{"formula": "PtZn2Al", "sg": "P6_3/mmc, no. 194", "xc": "HSE06", "remark": "doubtful: it includes the strain energy of another functional's geometry", "enthalpy of formation [eV per atom]": -0.65}
{"formula": "α-MoB", "case": "pressurized to 6 GPa", "xc": "r2SCAN", "cell parameter a [angstrom]": 3.097, "unit cell dimension c [angstrom]": 16.87, "crystal density [g/cm^3]": 8.768, "average nearest-neighbour interatomic distance [angstrom]": 2.078, "shortest center-to-vertex distance in the Mo coordination polyhedron [angstrom]": 2.300, "maximum first-shell bond length around molybdenum [angstrom]": 2.491, "experimental value": "MoB (MoB type, tetragonal, I41/amd) at ambient pressure: a = 3.105 Å; MoB (α, tetragonal, I41/amd) at ambient pressure: density = 8.77 g/cm³ (theoretical density)"}
{"formula": "Sc5AlGaN7", "sg": "R3m, no. 160", "case": "-1.5% (0001) biaxial strain", "xc": "TASK", "calculated smallest direct gap [eV]": 1.744}
{"formula": "Au4TeSe5", "sg": "I4/m, no. 87", "xc": "MACE-MPA-0 (machine-learned potential)", "cell volume per atom [A^3/atom]": 22.1}
{"formula": "NaMgBiI6", "sg": "P312, no. 149", "xc": "MACE-MPA-0 (machine-learned potential)", "GH [GPa]": 4.69, "E_Hill [GPa]": 12.46, "C11 [GPa]": 24.84, "C12 [GPa]": 11.66, "C13 [GPa]": 6.64, "C33 [GPa]": 14.72}
{"formula": "Ta8Ru3Zn", "sg": "P4/mmm, no. 123", "xc": "MACE-MPA-0 (machine-learned potential)", "GH [GPa]": 59.61, "E_Hill [GPa]": 164.6, "C11 [GPa]": 301.8, "C12 [GPa]": 214.7, "C13 [GPa]": 198.1, "C33 [GPa]": 255.4}
{"formula": "MoRu4Al3", "sg": "Cmmm, no. 65", "case": "ordered Cmmm structure with 42% unlike-atom pairs", "xc": "r2SCAN", "electronic DOS in a window of about ±0.4 eV centered on the Fermi energy [states/eV per atom]": 0.331, "total-energy difference E − E(ordered I4/mmm) [meV atom⁻¹]": 1.761}
{"formula": "SrCu4Sb4", "sg": "I4/m, no. 87", "xc": "GAM", "electronic DOS in a window of about ±0.2 eV centered on the Fermi energy [states/eV per atom]": 0.308}